Q: What does ωB97M-V//ωB97X-D3(BJ) give for the gas-phase abstraction Al(N(CH3)2)3 + H → Al(CH3NCH2)(N(CH3)2)2 + H2 (remark: this method missed its lab check on activation energies)?
A: The activation enthalpy at 298 K (from separated reactants, doublet path) is 10.8 kJ/mol.